DFT results

Compound & Space group & Case & Functional & Remark & Result \\
\hline
otherwise clean GaP(110) & - & reaction H* + H* → H2(g) (recombinative desorption) at two top atoms that face each other across a trough (Ga-H and P-H), 1.25 nm² cell & HSE06-D3(BJ)//r2SCAN+rVV10 & not checked against measurements; a state may be no true minimum & reaction energy (to the adsorbed products, before desorption) 0.02 eV; desorption energy of the gaseous product 0.12 eV \\
gallium zinc oxide (amorphous, 1 Ga per 2 Zn) & - & Zn atom (bonded to 4 O; 3.82 Å from the defect) at an O vacancy holding one H (charge +1; as H on metal; the missing O was bonded to 2 Ga and 1 Zn; nearest metals Zn at 1.9 Å, Ga at 2.0 Å, Ga at 2.4 Å, Zn at 3.2 Å and Ga at 3.3 Å) & r²SCAN & not checked against measurements; a learned potential made the glass; without the cell's charged background, about 0.2 eV higher per unit of positive charge; with the core hole its sign may differ & initial-state Zn 1s binding-energy shift (relative to its element's mean in the defect-free film) 0.14 eV; initial-state Zn 1s binding-energy shift (relative to the same atom without the defect) 0.17 eV \\
aqueous In-O scission with HF$_{2}$⁻ as the etching species (InF$_{2}$(H$_{2}$O)-OIn(OH)$_{2}$(H$_{2}$O) cluster for In$_{2}$O$_{3}$) & - & 3 further explicit waters, etchant at 1 mol/L, a path on which the metal first binds the new group & PBE0-D3(BJ)/SMD//B3LYP-D4 & this method missed its lab check; the change with temperature is unreliable; the metal has fewer neighbors than in many solids, so may react far more easily than its film; the metal may hold too few waters; ωB97M-V's barriers on metals are below measured ones; forms with a further bridge, which can be much lower, were left out & log10 of the Eyring rate per bond in s⁻¹ (80 °C, 1 mol/L of etchant) 5.6 \\
bare β-Si3N4(0001) & - & F atom (bonded to Si of the surface) of reacted hexafluorobutadiene (split into C2F3 (on N and Si), C2F2 (on N and Si) and F (on Si)), coverage 0.67 per nm² & r2SCAN on r2SCAN+rVV10 geometries & the surface is metastable, as it has a lower form; other products may be lower & Bader charge of F (ground state) -0.83 e; Bader charge of F (with the core hole, counting its charge) -0.02 e; adsorbate's gain of Bader electrons with the core hole (which overstates the charge transfer) 0.14 \\
c-boron monoarsenide & - & As-on-B antisite defect paired with Be replacing B, in its lowest form at each charge & HSE06 & not checked against measurements & relaxation volume (charge 0) 22.5 Å³; slope of the formation energy with tensile biaxial strain in the (001) plane (charge 0, minimum over orientations) -318 meV/%; slope of the formation energy with tensile biaxial strain in the (001) plane (charge 0, maximum over orientations) -299 meV/%; slope of the formation energy with tensile strain under uniaxial stress along [110] (charge 0, minimum over orientations) -166 meV/%; slope of the formation energy with tensile strain under uniaxial stress along [110] (charge 0, maximum over orientations) -128 meV/% \\
scission of Si$_{3}$H$_{8}$* into SiH$_{3}$SiH$_{2}$* and SiH$_{3}$* on Si-terminated WSi$_{2}$ (112) in its tetragonal form, precovered with 14.5 silicon atoms per nm² & - & 1.24 nm² cell & harmonic transition-state theory on optB88-vdW//rev-vdW-DF2 & the same calculation in rev-vdW-DF2 missed its lab check on clean surfaces' barriers; the layer rearranges into a lower form than its reference; the search may have missed a lower arrangement of the layer & log10 of the reaction probability per collision from the gas (300 °C) -6.8 \\
BN & F-43m & C on B's site next to a vacancy of B, charge +1, Cs symmetry & HSE06 at r2SCAN's lattice & - & mean distance from C to 3 N neighbours (for the defect's C) 1.490 Å \\
hafnium(IV) oxide (HfO$_{2}$) & Pca2$_{1}$ & Sr replacing Hf, net spin 1 μB at charge +1 and 0 μB at charge 0 & r²SCAN & the same atoms are lower as another defect & mass-weighted displacement ΔQ between the charge states (+1/0) 2.97 amu^½ Å; largest displacement of an atom between the charge states (+1/0) 0.25 Å \\